DFT results

When an In atom (in C2H6In; bonded to 2 C, and to 2 O of the surface) of reacted InMe3 (split into C2H6In (on O) and CH3 (on Al)) on bare, unpassivated amorphous Al2O3 (θ = 0.90 nm⁻²) is calculated with r²SCAN ΔSCF on r²SCAN+rVV10 geometries (remark: not checked against measurements; one small patch, and a learned potential made the glass; other products may be lower), the In 3d5/2 CLS w.r.t. In bound to 3 C in gaseous Me3In is -0.04 eV, the ΔE_IS(In 3d5/2) relative to In bonded to 3 C in gaseous InMe3 is 0.78 eV and the screening contribution to the In 3d5/2 binding-energy shift relative to gas-phase TMIn (In bonded to 3 C) is -0.82 eV.
We ran RPBE on rescaled rev-vdW-DF2 geometries on the Ru_Ti defect 0.4 Å beneath the Si/Ti-terminated (210) surface of TiSi (axes b < c < a) (remark: the same calculation in rev-vdW-DF2 missed its lab check on pure metals) and found that its substitution energy of Ru for Ti relative to bulk Ru and bulk Ti is 0.24 eV and its E_seg (vs. equivalent site 5.1 Å deep, negative when this site is preferred) is -1.01 eV.
When the band of the Ga-O stretch of O bonded to Ga and Si (the higher in wavenumber of 2 such; one mode per cell) at the reacting site after the step O-H* + O-Si(SiCl3)Cl2* → (O)2Si(SiCl3)Cl* + HCl (earlier: Si2Cl6 binds at O-H and loses Cl as HCl; SiCl3 = trichlorosilyl) on amorphous InGaZnO4 with a surface OH density of 6.9 nm⁻² (1.2 nm² supercell) is calculated with r²SCAN+rVV10 (remark: such values missed their lab check in r2SCAN+rVV10; one small patch, and a learned potential made the glass; the product may have lower forms), the harmonic frequency is 595 cm⁻¹ and the ν̃_harm with H replaced by ²H is 595 cm⁻¹.
We ran HISS + one-dimensional multiphonon theory with HSE06 coupling on a vacancy of C next to interstitial H in C (space group Fd-3m) (net spin 0 μB at charge +1 and 1 μB at charge 0) (remark: may be a broken-symmetry spin state; from an extrapolated curve; other routes probably dominate; such values missed their lab check badly, and real capture can be far faster) and found that its hole trapping cross-section at room temperature, direct multiphonon mechanism, trap charge 0 before capture is 8.9e-16 cm².
We ran HSE06 on r²SCAN geometries on a Ga atom (bonded to 4 O; 3.76 Å from the defect) at an O vacancy (charge +2; the missing O was bonded to 2 In and 1 Ga; nearest metals In at 2.1 Å, Ga at 2.2 Å, In at 2.5 Å, In at 2.9 Å and In at 3.1 Å) in amorphous In-Ga oxide (In:Ga = 1:2) (remark: such values missed their lab check; a learned potential made the glass; includes a lasting rearrangement of the glass) and found that its ⁷¹Ga quadrupole coupling constant (C_Q) is -17.6 MHz.
When a lattice As atom given an initial recoil energy in ordered In0.5Ga0.5As (CuAu-type ordered zinc blende, 2 Ga + 2 In nearest neighbours, 144-atom supercell, 0 K, PKA ≈3° from [111] and 70° from the nearest bond, impact parameter 2.2 Å to the As atom 3.3 Å ahead along the path, single trajectory at E_PKA = 9.95 eV) is calculated with r²SCAN molecular dynamics, the minimum Ga–In pair separation r_min attained in the simulation box is 2.80 Å and the minimum In–In distance reached in the cell is 2.74 Å.
When an unsupported nanowire of diameter 0.94 nm with its axis along [100], made of OsSi (space group Pm-3m) (16 atoms per unit cell, composition Os8Si8) is calculated with RPBE on rescaled r²SCAN geometries (remark: functionals differ widely on its moments; its moments gain little, and may vanish with more k-points), the highest atom-resolved magnetic moment is 0.00 Bohr magnetons.
We ran PBEsol on HSE06 geometries on a complex of a selenium substitutional and a tin substitutional (Se_Si–Sn_Si) in diamond cubic Si (space group Fd-3m) (charge +1, spin 1/2, about C3v symmetry, nucleus: Si with 3 Si at 2.34 Å and 1 Se at 2.51 Å, with the most spin, mean of 3 alike) (remark: probably depends on the cell's size; the isotropic part lacks core polarization) and found that its isotropic hyperfine constant a(²⁹Si) is -17.0 MHz and its axial spin-dipolar term b of the ²⁹Si A-tensor (A∥ = a_iso + 2b) is -11.2 MHz.